Computed values

Q: What does DFT-PBE give for the (1 0 0) facet of WRuO4 [Cmmm, #65] (13.6 Å thick film)?
A: The density of states N(E) averaged over approximately E_F ± 0.2 eV is 0.625 states/eV per atom.

Task: estimate the DFT (LDA) result for the (110) surface of AlFe [Pm-3m] (4.0 Å film).
Answer: density of states N(E) averaged over approximately E_F ± 0.2 eV 1.085 states/eV per atom, electron spin polarization in an energy window around E_F -55.24 % and largest local magnetic moment (spin contribution) 1.906 Bohr magnetons

Q: What does DFT-PBE give for the (0 1 0) facet of IrCu3Al5 [Imm2, #44] (19.5 Å thick film) (remark: doubtful: the k-mesh, or the interpolation on it, may be too coarse)?
A: The density of states N(E) averaged over approximately E_F ± 0.2 eV is 0.368 states/eV per atom.

Task: estimate the DFT-PBE result for the (0001) facet of Pt2Rh [P-3m1, #164] (20.4 Å thick film).
Answer: density of states N(E) averaged over approximately E_F ± 0.2 eV 1.950 states/eV per atom

Q: What does DFT-PBE give for a (11-20) film of Ni2AsI (about 8 Å thick (on the ordered crystal's own axes), with Cl for the outermost I)?
A: The density of states N(E) averaged over approximately E_F ± 0.2 eV is 0.776 states/eV per atom.

Task: estimate the DFT-PBE result for the (11-20) facet of TiTaAlC [P63mc, #186] (4.6 Å thick film).
Answer: density of states N(E) averaged over approximately E_F ± 0.2 eV 0.631 states/eV per atom

Task: estimate the DFT-PBEsol result for the (001) surface of MoSi2-type Hf2Cu [I4/mmm] (16.8 Å film).
Answer: density of states N(E) averaged over approximately E_F ± 0.2 eV 1.412 states/eV per atom

Q: What does DFT (LDA) give for the (11-20) surface of AgInSSe [R3m] (5.8 Å film)?
A: The density of states N(E) averaged over approximately E_F ± 0.2 eV is 0.494 states/eV per atom.

Q: What does DFT-PBE give for the (001) surface of rock-salt TaC [Fm-3m] (17.9 Å film)?
A: The density of states N(E) averaged over approximately E_F ± 0.2 eV is 0.332 states/eV per atom.

Task: estimate the DFT-PBEsol result for the (1 1 0) facet of B2 WMo [Pm-3m, #221] (8.9 Å thick film).
Answer: density of states N(E) averaged over approximately E_F ± 0.2 eV 0.831 states/eV per atom

Task: estimate the DFT-PBEsol result for the (1 1 0) facet of HfCo2Si [P4/mmm, #123] (3.9 Å thick film).
Answer: density of states N(E) averaged over approximately E_F ± 0.2 eV 1.275 states/eV per atom

Task: estimate the DFT-PBE result for the (1 1 0) facet of NiMg [Pm-3m, #221] (12.8 Å thick film).
Answer: density of states N(E) averaged over approximately E_F ± 0.2 eV 0.531 states/eV per atom

Task: estimate the PBE+D3(BJ) result for MoReS4 [Cm].
Answer: density of states N(E) averaged over approximately E_F ± 0.2 eV 0.446 states/eV per atom

Q: What does DFT (LDA) give for the (0 0 1) facet of B31 NiSi (10.9 Å thick film)?
A: The density of states N(E) averaged over approximately E_F ± 0.2 eV is 0.363 states/eV per atom.

Q: What does DFT-r2SCAN give for the (1 1 0) facet of NiRu [P4/mmm, #123] (9.0 Å thick film)?
A: The density of states N(E) averaged over approximately E_F ± 0.2 eV is 1.407 states/eV per atom.

Q: What does vdW-DF2 give for a thin film exposing the (0001) face of Ga (with a thickness of about 12 Å)?
A: The density of states N(E) averaged over approximately E_F ± 0.2 eV is 0.513 states/eV per atom.

Task: estimate the DFT-PBE result for the (0001) facet of Li2AuP [P63/mmc, #194] (7.8 Å thick film).
Answer: density of states N(E) averaged over approximately E_F ± 0.2 eV 0.089 states/eV per atom

Task: estimate the DFT-PBEsol result for the (1 1 0) facet of D1a MoNi4 (8.1 Å thick film).
Answer: density of states N(E) averaged over approximately E_F ± 0.2 eV 1.312 states/eV per atom

Q: What does DFT-PBEsol give for a thin film exposing the (001) face of NbH (thickness of about 8 Å, with substitution of the outermost H by Br)?
A: The density of states N(E) averaged over approximately E_F ± 0.2 eV is 1.106 states/eV per atom.

Q: What does DFT-PBEsol give for the (0 0 1) facet of cubic ZrN (11.5 Å thick film)?
A: The density of states N(E) averaged over approximately E_F ± 0.2 eV is 0.349 states/eV per atom.

Q: What does revPBE give for a free-standing 2D crystal of TaMoS4 [Cm, #8] (1 monolayer)?
A: The density of states N(E) averaged over approximately E_F ± 0.2 eV is 0.441 states/eV per atom.

Task: estimate the DFT (LDA) result for the (1 1 1) facet of LuIn3 [Pm-3m, #221] (10.4 Å thick film) (remark: doubtful).
Answer: density of states N(E) averaged over approximately E_F ± 0.2 eV 0.501 states/eV per atom

Task: estimate the DFT-PBEsol result for a (001) film of YSb (about 12 Å thick, with La for the outermost Y).
Answer: density of states N(E) averaged over approximately E_F ± 0.2 eV 0.163 states/eV per atom

Task: estimate the r2SCAN+D3(BJ) result for the (0 0 1) facet of α-LaC2 (13.1 Å thick film).
Answer: density of states N(E) averaged over approximately E_F ± 0.2 eV 0.316 states/eV per atom

Q: What does DFT-PBEsol give for the (11-20) facet of WMoN2 [P3m1, #156] (4.4 Å thick film)?
A: The density of states N(E) averaged over approximately E_F ± 0.2 eV is 0.427 states/eV per atom.

Task: estimate the PW91 result for the (010) surface of IrNiSi2 [Pmc21] (17.9 Å film) (remark: doubtful: the k-mesh, or the interpolation on it, may be too coarse).
Answer: density of states N(E) averaged over approximately E_F ± 0.2 eV 0.326 states/eV per atom

Task: estimate the DFT-r2SCAN result for the (0 0 1) facet of B1 YBi (12.5 Å thick film).
Answer: density of states N(E) averaged over approximately E_F ± 0.2 eV 0.089 states/eV per atom

Task: estimate the DFT-r2SCAN result for a thin film exposing the (111) face of Cr (thickness of about 11 Å, with substitution of the outermost Cr by Fe) (remark: doubtful).
Answer: density of states N(E) averaged over approximately E_F ± 0.2 eV 0.823 states/eV per atom, electron spin polarization in an energy window around E_F -12.77 % and largest local magnetic moment (spin contribution) 2.603 Bohr magnetons

Q: What does optB88-vdW give for the (100) surface of SnSi2CGe2 [Imm2] (5.4 Å film)?
A: The density of states N(E) averaged over approximately E_F ± 0.2 eV is 0.312 states/eV per atom.

Q: What does PW91 give for the (0 1 0) facet of TaMo5 [Cmmm, #65] (6.7 Å thick film) (remark: doubtful)?
A: The density of states N(E) averaged over approximately E_F ± 0.2 eV is 1.094 states/eV per atom.

Q: What does DFT (LDA) give for the (110) surface of L10 AuCu [P4/mmm] (8.0 Å film)?
A: The density of states N(E) averaged over approximately E_F ± 0.2 eV is 0.289 states/eV per atom.

Task: estimate the DFT-PBE result for the (0001) facet of hcp Ru [P63/mmc, #194] (6.4 Å thick film).
Answer: density of states N(E) averaged over approximately E_F ± 0.2 eV 0.955 states/eV per atom